| Formula | Space group | System | Method | Remark | Result | experimental value |
|---|---|---|---|---|---|---|
| ZrTe4 | I4_1/a | - | r2SCAN meta-GGA | - | shear modulus μ 14 GPa; E-modulus 36 GPa | - |
| beta-Al2Te3 | - | - | r2SCAN+rVV10 | - | area-normalized exfoliation energy 13.8 meV/Å^2 | - |
| Cu2PbSiS4 | P3_221 | - | r2SCAN+rVV10 | - | bulk modulus B 68 GPa | - |
| InAsSe | C2/m | - | r2SCAN+rVV10 | - | density 5.75 g/cc; decomposition energy (negative if stable) 69 meV atom⁻¹; cohesive energy 3.19 eV/atom; Fermi-level density of states 0.06 per eV per atom | - |
| Ta6Al7 | R-3m | interstitial N | r2SCAN meta-GGA | - | single-atom nitrogen binding energy in the host 0.53 eV; volume occupied by a single inserted N atom 8.8 Å^3; ΔM_tot of the cell on adding one N atom 0.00 μB | - |
| CoFe7 | Im-3m | double counting: fixed, kelvin: 600 | r2SCAN+DMFT at 600 K with a fixed double counting | - | DMFT magnetic-ion character of the band-edge states (lesser of the two edge values, 0 if there is no gap or a broad band defines it) 0.00 % | - |
| Ta7LuO19 | P-6c2 | - | r2SCAN meta-GGA | - | self-trapped electron level depth 0.71 eV; stabilization energy due to electron self-trapping 0.26 eV; Ta-site electron polaron level below the conduction band edge 0.71 eV | - |
| Ti16Sn7O48C | C2/m | - | r2SCANh | - | theoretical band-gap energy (incl. SOC) 3.59 eV; density 5.06 g/cc; decomposition energy (negative if stable) 102 meV atom⁻¹ | - |
| Ba2ThO4 | Pbam | - | HSE06 hybrid DFT | - | theoretical Eg (direct) 4.69 eV | - |
| In2Cd2O5 | R3m | - | r2SCAN meta-GGA | - | net spin moment 0.0 μB per atom | - |
| zinc-blende GeSi | - | (311) surface | r2SCAN+rVV10 | may be polar | E_surf 1.7 J/m2 | - |
| 1T-HfS2 | - | - | the RPA on formation and cohesion (on r2SCAN's orbitals) | - | ΔEf^RPA -1.74 eV/atom; RPA atomization energy per atom 5.68 eV/atom | - |
| PbCu3O6 | C2/m | (10-1) surface | RPBE | relaxed again to a c axis 14% longer than its try's | RPBE ΔE_ads(*O) 3.18 eV | - |
| Sr2TeS | R-3m | - | r2SCAN meta-GGA | - | net spin moment 0.0 μB per atom | - |
| AgBi3S5 | C2/m | - | r2SCAN+rVV10 | - | density 6.75 g/cc; decomposition energy (negative if stable) -3 meV atom⁻¹; cohesive energy 3.29 eV/atom | density = 6.8 g/cm³ (pavonite, synthetic) |
| Cr13Mo3 | Amm2 | - | r2SCAN meta-GGA | 44% if the elements aren't told apart | proportion of the equilibrium particle surface occupied by the dominant facet type 28 % | - |